| crystal | symmetry | theory | computed E_g [eV] |
|---|---|---|---|
| AcKSe₄ | P4/nbm, tetragonal | r2SCAN+rVV10 | 1.2 |
| Pd2Pt3Ge2 | C2/m | DFT-r2SCAN | 0.0 |